Simulation summary

Ti2ZrNbSi8 in Cm / PBE (remark: doubtful: it includes the strain energy of another functional's geometry) / energy of mixing from TiNbSi4 and TiZrSi4 in the Amm2 structure 3.362 meV/atom